Calculated properties

Calculations on the band of the rock of NH2 bonded to Si (mixed with the motion of the slab's own bonds; 3 modes per cell) at the reacting site before the step N-H* + Hf(NEtMe)4 → N-Hf(NEtMe)3* + HNEtMe on low-cristobalite SiO₂(101) (NH₂ coverage: 4.9 nm⁻²) (1.6 nm² cell) with rev-vdW-DF2 (remark: not checked against measurements; one of several forms of this termination) yield an infrared intensity (per cell, field normal to the surface) of 3.5 km/mol.
With DFT-PBEsol, we obtain for the band of the Si-H stretch of SiH3 bonded to Ge (2 modes per cell) at the reacting site after the step Si2H6(g) → SiH3* + SiH3* (at two bonded surface atoms (bare Ge and bare Ge)) on otherwise H-passivated (110) surface of Si (1.3 nm² cell) (remark: not checked against measurements; the product may have lower forms; rough, from few k-points) an infrared intensity (per cell, summed over both in-plane directions) of 370 km/mol.